substitutional fluorine impurity (F_O) in an amorphous oxide of In and Ga in the atomic ratio 3:1, O site originally coordinated by three In atoms at 2.14, 2.19 and 2.28 Å; DFT (r2SCAN) (remark: a learned potential made the glass; not checked against measurements; one site in one model); Fermi level, counted upwards from the conduction band minimum, at which the ion takes two electrons and parts into a neutral O vacancy and a distant ion (charge +1): 1.15 eV
F_O in amorphous In-Ga-Zn-O (In:Ga:Zn = 2:1:3), nearest neighbors of the original O atom: Ga (1.86 Å), Zn (1.99 Å), Zn (2.07 Å), In (2.24 Å); HSE06 (relaxed in HSE06) (remark: a learned potential made the glass; not checked against measurements; one site in one model); Fermi level, counted upwards from the conduction band minimum, at which the ion takes two electrons and parts into a neutral O vacancy and a distant ion (charge +1): 0.00 eV
F_O in amorphous In-Ga-Zn-O (In:Ga:Zn = 3:1:2), nearest neighbors of the original O atom: Ga (1.85 Å), Zn (2.02 Å), Zn (2.05 Å), In (2.11 Å); HSE06 (relaxed in HSE06) (remark: a learned potential made the glass; not checked against measurements; one site in one model); Fermi level, counted upwards from the conduction band minimum, at which the ion takes two electrons and parts into a neutral O vacancy and a distant ion (charge +1): 0.52 eV
substitutional fluorine impurity (F_O) in an amorphous oxide of In and Zn in the atomic ratio 1:3, site: O, original first shell: 3 Zn at 1.98/2.03/2.04 Å + 1 In at 2.06 Å; hybrid DFT (HSE06) (remark: a learned potential made the glass; not checked against measurements; one site in one model); Fermi level, counted upwards from the conduction band minimum, at which the ion takes two electrons and parts into a neutral O vacancy and a distant ion (charge +1): 0.88 eV